DFT results

A nearest-neighbor Y_Ga–V_Ga pair in As1 Ga1 (most stable configuration on the diffusion path) was studied in HSE06 hybrid DFT (remark: the same calculation in r2SCAN missed its lab check), where its lowest principal value of the elastic dipole (positive if it expands the crystal) (charge -3, Fermi level at the valence band top) equals -5.0 eV, its middle principal value of the elastic dipole (positive if it expands the crystal) (charge -3, Fermi level at the valence band top) equals 2.9 eV and its highest principal value of the elastic dipole (positive if it expands the crystal) (charge -3, Fermi level at the valence band top) equals 3.6 eV. Within scalar-relativistic r²SCAN, an isolated pair of neutral Si and Mn atoms (lowest electronic state found, classical scattering by the repulsive part of the potential, by centre-of-mass energy) (remark: not checked against measurements) is found to have a momentum-transfer cross section (at 100 eV) of 2.97 Å², a momentum-transfer cross section (at 300 eV) of 1.77 Å², a momentum-transfer cross section (at 1000 eV) of 0.833 Å² and a momentum-transfer cross section (at 3000 eV) of 0.377 Å². an isolated pair of neutral Br and Ag atoms (lowest electronic state found, relative to the separate atoms) was studied in scalar-relativistic MP2 (remark: not checked against measurements), where its interaction energy (1 Å apart) equals 182.1 eV, its interaction energy (1.1 Å apart) equals 112.0 eV, its interaction energy (1.2 Å apart) equals 69.78 eV, its interaction energy (1.3 Å apart) equals 43.61 eV, its interaction energy (1.4 Å apart) equals 26.97 eV and its interaction energy (1.5 Å apart) equals 16.17 eV. Within rev-vdW-DF2, dissociation of adsorbed AlHI into AlI* and H* on Al-terminated Al3Ti(110) (remark: this method missed its lab check) is found to have an activation barrier from the adsorbed reactant of 0.37 eV. rutile-structured TiO2 ((110) film clamped to the lattice of RuO2, space group Cmm2) was studied in DFT (PBEsol) (remark: not checked against measurements), where its calculated band gap equals 2.09 eV. the gas-phase dissociative ionization e⁻ + HfCl3(NHtBu) → HfCl3⁺ + NHtBu + 2 e⁻ was studied in B2GP-PLYP-D3(BJ)//ωB97X-D3(BJ) (remark: not checked against measurements), where its thermochemical threshold energy at 0 K equals 12.41 eV. octafluorocyclobutane adsorbed on amorphous SiO2 with 4.1 Si-CH3 per nm² (adsorbed without dissociation, 0.69/nm²) was studied in rev-vdW-DF2//r²SCAN+rVV10 (remark: not checked against measurements; one small patch, and a learned potential made the glass), where its adsorption energy (negative if bound) equals -0.28 eV. La3 Ni3 Zn1 (Cmcm) (crystal structure from r²SCAN, cell edges a, b, c in order of increasing length) was studied in r²SCAN + Boltzmann transport with a constant mean free path (remark: this method missed its lab check; a component's sign depends on the scattering that is assumed), where its ordinary weak-field Hall coefficient at 295 K (negative if electron-like) (field along a) equals -6.84 ×10⁻¹⁰ m³/C, its ordinary weak-field Hall coefficient at 295 K (negative if electron-like) (field along b) equals 0.586 ×10⁻¹⁰ m³/C, its ordinary weak-field Hall coefficient at 295 K (negative if electron-like) (field along c) equals -1.09 ×10⁻¹⁰ m³/C and its ordinary weak-field Hall coefficient at 295 K (negative if electron-like) (averaged over directions) equals -2.45 ×10⁻¹⁰ m³/C.